Simulation summary

When Si: the Si(001) surface with 4 O and 1 H added, structure 0ab380 is calculated with PBEsol, the energy from the start is 1.17 eV.

We ran PBEsol on HfO2: the (−111) surface of monoclinic HfO2 with 1 O and 4 H added, structure 08e428 and found that its energy from the start is -2.57 eV.